Pd4Au3Sb2 [C2/m, no. 12] | r²SCAN | ρλ figure of merit along the worst transport axis 27.5 ×10⁻¹⁶ Ω m²
Mg4Ga [Imma] | r²SCAN | imaginary part of the interband dielectric function at 0.5 eV 145 | imaginary part of the interband dielectric function at 0.75 eV 86 | imaginary part of the interband dielectric function at 1 eV 68 | imaginary part of the interband dielectric function at 1.25 eV 60 | imaginary part of the interband dielectric function at 1.5 eV 45 | imaginary part of the interband dielectric function at 2 eV 21
Ti5PdPt2 [P-4m2] | r²SCAN | volume-normalized absorption cross section of a small nanosphere in water (400–700 nm) 14 μm²/μm³ | volume-normalized absorption cross section of a small nanosphere in water (700–1350 nm) 3.9 μm²/μm³
C4H8Br2CdO4Pb2 [P-1, no. 2] | r2SCAN+rVV10 shifted to the HSE06 gap | refractive index extrapolated to infinite wavelength 1.88 | ε∞ 3.53 | optical constant n at 589 nm 1.93 | long-wavelength refractive-index anisotropy 0.056 | birefringence at 589 nm 0.062 | V-number 25